## Pb4SSe2Te (R3m, #160)
SevenNet-l3i5 (machine-learned potential) results
remark: without LO-TO splitting
highest-frequency Γ mode without LO–TO splitting: 195 1/cm

## Ge5SSeTe3 (Cm, #8), +2% (001) biaxial strain
GGA-PBEsol results
remark: without LO-TO splitting
highest-frequency Γ mode without LO–TO splitting: 238 1/cm

## Ba-Ca-Ag-Zn compound BaCaAg2Zn2 (P-3m1, #164)
HSE results
remark: without LO-TO splitting
highest-frequency Γ mode without LO–TO splitting: 175 1/cm

## Ga5AlP4Sb2 (Pmm2, #25), -0.75% (001) biaxial strain
r²SCAN results
remark: without LO-TO splitting
highest-frequency Γ mode without LO–TO splitting: 418 1/cm